r²SCAN predicts that the (110) surface of HfTi3Pd2 (P4mm) (6.6 Å film) has an electron work function of 4.0 eV.

PET-OMat-S (machine-learned potential) predicts that CaLa2ThN4 (I4/mmm, #139) has an E_form of -1.4 eV atom⁻¹.

AM05 predicts that a neutral Ge-on-Ag antisite (10-fold site) in Ag5Ge2O6 (P-31m) (39-atom cell, from the pure elements) (remark: doubtful: it includes the strain energy of another functional's geometry) has a defect formation energy of -0.6 eV.

TM predicts that a (10-10)-oriented Cd6S2Se3Te surface (P31m, #157) (film thickness 19.3 Å) has a computed lowest direct bandgap of 1.347 eV.

r²SCAN predicts that a Cl_Te center in Cu3NbS2Te2 (Cmm2, #35) (1/8 substitution) has a ΔE_sub of 0.2 eV.

vdW-DF-C09 gives the (100) surface of TiCoNiZn (I-4m2) (3.8 Å film) (remark: doubtful: it includes the strain energy of another functional's geometry) an E_surf of 2.8 J/m2.

r²SCAN gives K2IrCl2Br4 (C2/m, #12) a unit-cell edge length a of 12.03 Å, a b lattice parameter of 7.327 Å, a c-axis lattice parameter of 7.481 Å, a density of 4.208 g/cm³, a ⟨dNN⟩ of 2.599 Å and a β angle of the conventional unit cell of 127.7 deg.

PBEsol predicts that cubic niobium-tin has a density of states within about 0.4 eV of the Fermi energy of 1.159 states/eV per atom.

TASK predicts that a P_S center (next to 1 Hf and 2 Sn) in a sheet of HfSnS4 (P doping level: 12.5%) (remark: doubtful) has an electron affinity (EA) of 5.8 eV.

OFR2 gives a C_N center (site 6 of 8) in Zn3Al2Si3N8 (Pm, #6) (1/16 substitution) a density of states within about 0.4 eV of the Fermi energy of 0.081 states/eV per atom.

MACE-MPA-0 (machine-learned potential) predicts that Na2Cu2CrTe4 (C2/m, #12) (remark: without LO-TO splitting) has an ω_max(Γ) of 188 cm^-1.

PBEsol predicts that RuWO5 (Amm2, #38) (-0.75% biaxial strain in the (100) plane, indexed on the ordered cell) has a density of states within about 0.4 eV of the Fermi energy of 0.269 states/eV per atom.

HSE12s predicts that a Rh_In^× center in Ti3IrRhIn3 (P-6, #174) (24-site supercell) has a density of states within about 0.4 eV of the Fermi energy of 0.423 states/eV per atom.

PBEsol predicts that Ir2Co2PbGeO12 (P31m) has a density of states within about 0.4 eV of the Fermi energy of 0.649 states/eV per atom, a spin polarization near the Fermi level of -13.91 % and a largest local magnetic moment (spin contribution) of 0.291 μB.

revPBE0 predicts that a neutral S vacancy in CoSO4 (Pnma) (48-atom cell) (remark: not the ground state; doubtful) has a computed largest energy gap near the Fermi level of 2.026 eV, a computed highest occupied to lowest unoccupied eigenvalue gap of 2.026 eV, a total spin magnetic moment of the cell of 24 μB and a largest local magnetic moment (spin contribution) of 2.769 μB.

PBEsol predicts that an Y_Ba center (site 1 of 2) in Ba3ScIr2O9 (P-3m1, #164) (1/6 substitution) has a density of states within about 0.4 eV of the Fermi energy of 0.552 states/eV per atom, a spin polarization near the Fermi level of -11.74 %, a total spin magnetic moment of the cell of 1.817 μB and a largest local magnetic moment (spin contribution) of 0.593 μB.

PET-OMat-S (machine-learned potential) gives TiBi2 (Fddd) an incompressibility of 72 GPa.

r²SCAN gives Cr substituting for Ti (site 2 of 2) in Ti2WMoC3 (P1) (1 in 8) a ΔE_sub of 2.7 eV.

r²SCAN gives Ru2NiB2 (P4/mbm, #127) a unit-cell edge length a of 5.361 Å and a c-axis lattice parameter of 3.351 Å.

SevenNet-l3i5 (machine-learned potential) gives a V_As^× center (site 2 of 3) in Ba2AuCu3As4 (P-4m2, #115) (40 atoms per supercell, pure elements as reference) a defect formation energy of 0.5 eV.

PBEsol predicts that a Te_Se^× center in a sheet of Sb2SeTe2 (20-site supercell) (remark: doubtful) has an electron affinity (EA) of 4.5 eV.

HSE12s predicts that a (11-20)-oriented IrRh2Ni2Al5 surface (R3m, #160) (film thickness 6.2 Å) has a computed bandgap of 0.0 eV.

r²SCAN gives a Na_Ni center in L10 NiPt (P4/mmm, #123) (1/16 substitution) (remark: doubtful: it includes the strain energy of another functional's geometry) a ΔE_sub of 0.7 eV.

PBEsol+DMFT predicts that Fe3Sn (P6_3/mmc, #194) has a largest persistent d-electron local moment in the paramagnet of 1.651 μB and a max. d-shell μ_inst of 2.251 μB.